Calculated properties

BHBr₂ adsorbed on the Mo(321) surface was studied in r2SCAN+rVV10//rev-vdW-DF2 (remark: the same calculation in rev-vdW-DF2 missed its lab check on binding energies), where its adsorption Gibbs free energy ΔG_ads(T, p) at T = 200 °C and p = 10 Pa, harmonic approximation equals -1.90 eV, its adsorption Gibbs free energy ΔG_ads(T, p) at T = 300 °C and p = 10 Pa, harmonic approximation equals -1.64 eV and its adsorption Gibbs free energy ΔG_ads(T, p) at T = 400 °C and p = 10 Pa, harmonic approximation equals -1.39 eV.

SiBr₃I adsorbed on the Si-terminated (101̄1) surface of hexagonal MoSi₂ was studied in r2SCAN+rVV10//rev-vdW-DF2 (remark: the same calculation in rev-vdW-DF2 missed its lab check on binding energies), where its adsorption Gibbs free energy ΔG_ads(T, p) at T = 200 °C and p = 10 Pa, harmonic approximation equals 0.73 eV, its adsorption Gibbs free energy ΔG_ads(T, p) at T = 300 °C and p = 10 Pa, harmonic approximation equals 0.99 eV and its adsorption Gibbs free energy ΔG_ads(T, p) at T = 400 °C and p = 10 Pa, harmonic approximation equals 1.26 eV.